Computed values

compound & symmetry & case & method & remark & result \\
\hline
Bi2 Ga2 Hf3 Pt4 Zr1 & #5 & - & HSE06 & - & theoretical band gap Eg 1.16 eV \\
Ag1 Ba1 Bi1 & #187 & As on the Bi site (AsBi), 12.5% As doping & optPBE-vdW & - & electronic DOS in a window of about ±0.4 eV centered on the Fermi energy 0.242 states/eV per atom \\
Cd5 Mg1 S9 Se3 Zn6 & #8 & distant dopant pair & r²SCAN & doubtful: the reference from which the result counts may be unsound & pair interaction energy (negative = attractive) 0.180 eV \\
Ca1 La2 Ru1(100) surface & #12 & film 6.3 angstroms in thickness & HSE12 & doubtful & theoretical smallest direct gap 0.439 eV \\
SrMgHg2Al2 & C2/m & - & PBEsol & - & electronic DOS in a window of about ±0.4 eV centered on the Fermi energy 0.394 states/eV per atom \\
Co4 In1 S8 & #216 & - & r²SCAN & - & electronic DOS in a window of about ±0.4 eV centered on the Fermi energy 0.652 states/eV per atom \\
MnPd4Al5 & P4/mmm & (110) surface, 6.4 Å film & HSE06 & - & work function 4.69 eV \\
Mo2VSe6 & Cm & sheet, 1 layer & rVV10 & - & mean nearest-neighbour distance 2.539 Å; height difference Δz between the highest and lowest atoms 3.438 Å; unit cell dimension a 3.351 Å; cell length b 17.46 Å \\
Au8 Pd2 Y1 & #12 & - & PET-OMAD-S (machine-learned potential) & - & VRH shear modulus G 35.80 GPa; E_Hill 99.70 GPa; Hill-averaged Poisson ratio 0.393; polycrystalline longitudinal sound velocity 3.498 km s⁻¹; speed of sound (shear waves, polycrystal) 1.471 km s⁻¹; elastic Debye temperature θD 192.1 K \\
SrZnAsF & - & (100) film, about 8 Å thick, with P for the outermost As & vdW-DF2 & - & electron affinity 3.07 eV \\
Ni1 Y1 Zn11 & #2 & - & MS1 & - & electronic DOS in a window of about ±0.4 eV centered on the Fermi energy 0.344 states/eV per atom \\
Li2HfBr6 & P-31m & - & SevenNet-0+D3(BJ) (machine-learned potential) & - & B0 16 GPa \\
Bi1 Si1 Te3 & - & isolated sheet & HSE06+SOC & - & ionization energy 5.64 eV \\
Ge1 Se4 Sr3 & #31 & - & r2SCAN+rVV10 & - & theoretical largest gap near EF 2.177 eV; theoretical electronic gap between occupied and empty levels 2.177 eV \\
N1 Ti3 Zn2 & #213 & neutral vacancy on the Ti sublattice (VTi), simulation box of 24 atoms & PBEsol & - & electronic DOS in a window of about ±0.4 eV centered on the Fermi energy 0.839 states/eV per atom \\
C1 Hf3 N2 Nb1 & #107 & Si on the C site (SiC), substituted fraction x = 1/5 & r²SCAN & - & unit cell dimension a 4.564 Å; unit-cell parameter c 9.118 Å; average nearest-neighbor distance at the 6-coordinate dopant site 2.403 Å; ΔV/V (per-atom volumes) 2.598 % \\